Calculated properties

W diffusion along the coincidence interface of Ru(0001) with Al-terminated α-Al2O3(0001), matched at 3:1 surface cells, rotated by 30°, Al2O3 strained by -1.6% and -1.6% by RPBE (remark: the same calculation in r2SCAN missed its lab check; an idealized interface; the cell's two interfaces act on each other across the thin layer) => energy difference between substitutional W and the most stable state of W there 0.00 eV